First-principles data

Crystal & Case & Theory & Remark & Result \\
\hline
thermal ALD of Mo on Mo(110) using MoO$_{2}$F$_{2}$ and CH$_{3}$OH & doses: 10 Pa for 2 s then 100 Pa for 10 s, with 5 s purges & a mean-field microkinetic model on optB88-vdW//rev-vdW-DF2 (worse than guessing on published processes) & this model missed its lab check; saturation is unsure, as dense layers rebuild the surface; no growth of Mo; that may be false, as this functional puts deposition too far uphill & net Mo deposition per ALD cycle at 100 °C 0.00 atoms/nm²; net Mo deposition per ALD cycle at 200 °C 0.00 atoms/nm² \\
thermal ALD of Mo$_{3}$Si on Si-terminated Mo$_{3}$Si(110) using MoCl$_{5}$, SiCl$_{4}$ and H$_{2}$ in sequence & doses: 10 Pa for 2 s then 100 Pa for 10 s then 100 Pa for 10 s, with 5 s purges & a mean-field microkinetic model on RPBE//rev-vdW-DF2 (worse than guessing on published processes) & this model missed its lab check; etching; that may be false, as this functional puts deposition too far uphill & net Mo deposition per ALD cycle at 200 °C -1.1 atoms/nm²; net Si deposition per ALD cycle at 200 °C -0.37 atoms/nm² \\
MoO$_{2}$Cl$_{2}$/Si$_{2}$H$_{6}$ thermal ALD of MoSi$_{2}$ (MoO$_{2}$Cl$_{2}$ dosed first) on Si-terminated t-MoSi$_{2}$(112) (t = tetragonal) & doses: 10 Pa for 2 s then 100 Pa for 10 s, with 5 s purges & a mean-field microkinetic model on r2SCAN+rVV10//rev-vdW-DF2 (worse than guessing on published processes) & this model missed its lab check; some by-products' volatility is assumed; saturation is unsure, as dense layers rebuild the surface; no growth of MoSi2, with solid SiO2 favoured; that may be false, as this functional puts deposition too far uphill; not yet steady & net Mo deposition per ALD cycle at 100 °C 0.015 atoms/nm²; net Si deposition per ALD cycle at 100 °C 0.031 atoms/nm² \\